Calculated properties

AM05 run on La₂Hf₂O₇ (C2/m, No. 12) (remark: doubtful) finished: hole effective mass (harmonic mean over directions) = 1.727 m_0
PBEsol run on K₂ScInO₄ (P2/m, No. 10) finished: cell volume per atom = 14 Å³ per atom
PBEsol run on Pb₃ZnS₃Te (Pm, No. 6) finished: calculated minimum direct band gap = 1.200 eV
PET-OMat-S (machine-learned potential) run on Y4As3N (Pm-3m) finished: bulk elastic modulus = 78 GPa
N12 run on Re₂MoS₅Te (P3m1, No. 156) finished: net spin moment = 0.0 μB/atom
HSE06+BSE run on CaSn2O5 (Cmcm) finished: 589 nm refractive index with excitonic contributions included = 1.974
GFN1-xTB (tight binding) run on Ga₄AlAs₅ (I-4, No. 82) finished: lowest optical phonon frequency at Γ (imaginary shown as negative) = 72.74 cm⁻¹
MACE-MPA-0 (machine-learned potential) run on CuAg (I4₁/amd, No. 141) finished: isotropic shear modulus μ (Hill approximation) = 16.84 GPa, Young's modulus E in the Hill approximation = 47.89 GPa, C11 = 108.6 GPa, C12 = 108.3 GPa, C13 = 88.03 GPa, C33 = 129.8 GPa
r2SCAN run on PtAu2 (C2/m), -2.4% uniaxial strain along [100] (remark: doubtful) finished: total energy per atom referenced to zero strain = 0.850 meV/atom
r2SCAN run on VSe (Pnma, No. 62) finished: density of states within about 0.4 eV of the Fermi energy = 0.760 states/eV per atom
PET-OMat-S (machine-learned potential) run on Al₂BN₂P (Imm2, No. 44) finished: cell volume per atom = 11 Å³ per atom
HSE06 run on Y₂ScInN₄ (I4/mmm, No. 139), P = 6 GPa finished: calculated minimum direct band gap = 1.804 eV
PET-OMat-S (machine-learned potential) run on LiAg2NbS4 (P-42m) finished: C44 = 13.43 GPa, maximum phonon frequency at Γ (simulation cell) = 425.2 cm⁻¹, Voigt-Reuss-Hill Poisson ratio ν_VRH = 0.194, longitudinal wave speed c_L in a polycrystal = 3.645 km s⁻¹, polycrystalline transverse sound velocity = 2.245 km s⁻¹, Debye temperature (elastic) = 243.2 K
PBEsol run on Nb₃HfCN₃ (P4mm, No. 99) finished: density of states within about 0.2 eV of the Fermi energy = 0.421 states/eV per atom, isotropic shear modulus μ (Hill approximation) = 167.8 GPa, Young's modulus E in the Hill approximation = 426.6 GPa, C11 = 561.9 GPa, C12 = 268.4 GPa, C13 = 126.5 GPa
r2SCAN run on HfZrGe2O8 (I-4m2), +1.5% biaxial strain in the (100) plane finished: lowest optical phonon frequency at Γ (imaginary shown as negative) = 129.3 cm⁻¹, direction-averaged optical dielectric constant = 4.114, direction-averaged n(0) = 2.028
PBEsol run on Ba₂OTe (P4/nmm, No. 129), [001], [100] shear strain component = +3% finished: total energy per atom referenced to zero strain = 0.901 meV/atom, shear stress = 0.311 GPa
PBEsol+D3(BJ) run on LiInC (F-43m) (remark: doubtful: the gap is so narrow that the bands may be inverted) finished: average electron effective mass = 0.04 m_0
r²SCAN+D3(BJ) run on NaBiSSe (R3m) finished: cell volume per atom = 25 Å³ per atom
HSE12+SOC run on α-PbO₂, +0.5% uniaxial deformation along [100] finished: calculated minimum direct band gap = 0.833 eV, total energy per atom referenced to zero strain = 0.109 meV/atom, uniaxial stress (tension positive) = 0.510 GPa
r2SCAN run on MgHg₂Zn₅Se₈ (P3m1, No. 156) finished: lowest optical phonon frequency at Γ (imaginary shown as negative) = 17.42 cm⁻¹, mean phonon thermal conductivity κ_ph at a temperature of 300 K = 2.102 W/(m K), phonon thermal conductivity κ_ph in the plane normal to c at 300 K = 2.724 W/(m K), lattice contribution to the c-axis thermal conductivity at 300 K = 0.857 W/(m K), mean phonon thermal conductivity κ_ph at 300 K, excluding phonon-isotope scattering = 2.182 W/(m K)
vdW-DF-cx run on Ta₃NbS₈ (R-3m, No. 166) finished: cell volume per atom = 19 Å³ per atom
PET-OMat-S (machine-learned potential) run on V₃Au₂ (I4/mmm, No. 139) finished: isotropic shear modulus μ (Hill approximation) = 42.15 GPa, Young's modulus E in the Hill approximation = 116.3 GPa, C11 = 225.4 GPa, C12 = 120.8 GPa, C13 = 141.5 GPa, C33 = 190.1 GPa
r²SCAN+rVV10 run on Zr2CoIr3In2 (C222), +3% biaxial strain in the (010) plane finished: density of states within about 0.2 eV of the Fermi energy = 0.266 states/eV per atom, near-E_F spin polarization = 52.25 %, maximum local spin moment = 1.570 Bohr magnetons, total energy per atom referenced to zero strain = -35.07 meV/atom, mean in-plane stress σ_∥ (positive = tensile) = 0.312 GPa
r²SCAN+SOC run on CaRh₂TlSi (I4mm, No. 107), P = 5 GPa finished: calculated band gap = 0.0 eV
SevenNet-l3i5 (machine-learned potential) run on In₃Ga₃AlSb₇ (R3m, No. 160) finished: C44 = 12.81 GPa, Voigt-Reuss-Hill Poisson ratio ν_VRH = 0.300, H_V (empirical estimate) = 2.252 GPa, longitudinal wave speed c_L in a polycrystal = 3.180 km s⁻¹, polycrystalline transverse sound velocity = 1.698 km s⁻¹, Debye temperature (elastic) = 176.3 K
PET-MAD-S 1.6 (machine-learned potential) run on In₃GaAs₃Sb (Pm, No. 6) finished: Debye temperature (elastic) = 234.5 K
LDA run on Ga₄AlN₅ (I-4, No. 82) finished: average electron effective mass = 0.21 m_0
PBEsol run on TiO₂-II (Pbcn, No. 60), [001], [100] shear strain component = +3.6% finished: lowest optical phonon frequency at Γ (imaginary shown as negative) = 143.7 cm⁻¹, direction-averaged optical dielectric constant = 7.453, direction-averaged n(0) = 2.730 [experimental value: unstrained TiO2 (phase not stated): refractive index 2.58; unstrained TiO2 (rutile, P42/mnm): electronic permittivity 7 (single crystal, direction not clearly stated)]
r2SCAN run on CsRbK2MgAs2 (R3m) finished: E_f = -0.5 eV atom⁻¹
r2SCAN run on SrZn₂In (F-43m, No. 216), using the SrMg₂In cell parameters (remark: without LO-TO splitting) finished: maximum zone-center phonon frequency (no LO-TO splitting) = 125 cm⁻¹
PET-OMAD-S (machine-learned potential) run on B₂NP (I-42d, No. 122) finished: cell volume per atom = 9 Å³ per atom
LDA run on infinite-layer LaNiO₂ finished: density of states within about 0.2 eV of the Fermi energy = 0.310 states/eV per atom, average v_F = 4.889 10⁵ m/s, maximum local spin moment = 0.000 Bohr magnetons